Calculated properties

Experimentally, ZnTe0.5Se0.5 (alloy, F-43m) has a band gap of 2.12 eV. r2SCAN+rVV10 predicts that ordered ZnTe0.5Se0.5 (space group P3m1, No. 156) has a calculated bandgap of 1.00 eV.

r²SCAN gives BaIn2Ge2 (space group P-3m1, No. 164) a calculated bandgap of 0.00 eV.